Simulation summary

At the HSE06 level, beta-hafnium molybdate (C2/c) shows a calculated band gap E_g of 4.38 eV.
According to r²SCAN, Pb8In15SbO40 (Cm) has a calculated band gap E_g of 0.00 eV.
According to DD-r2SCANH, TiSi2O6 (C2/c) has a calculated band gap E_g of 6.75 eV.
At the r2SCAN+rVV10 level, HgGa4As4S (R3m) shows a calculated band gap E_g of 0.74 eV.
According to HSE06, LaPr7Nb8O32 (C2) (remark: 4f levels left out) has a calculated band gap E_g of 5.32 eV.
According to HSEsol, Ag8BiGa7Te8S8 (P1) has a calculated band gap E_g of 1.60 eV.
According to HSE06, strontium zirconium oxide (SrZrO3) (Cmcm) has a calculated band gap E_g of 5.12 eV.
At the G0W0 with spin-orbit coupling level, Zn3BeTe4 (I-42m) shows a calculated band gap E_g of 2.83 eV.
According to r2SCAN+rVV10, Cu4ZrTe4 (I-42m) has a calculated band gap E_g of 1.31 eV.
At the revTPSS level, Pt2Au (P-3m1) shows a calculated band gap E_g of 0.00 eV.
According to r2SCANh, Ag16Ga15SbTe8S24 (P1) has a calculated band gap E_g of 1.83 eV.
At the HSE06 level, LuZrCN (P4/mmm) shows a calculated band gap E_g of 0.00 eV.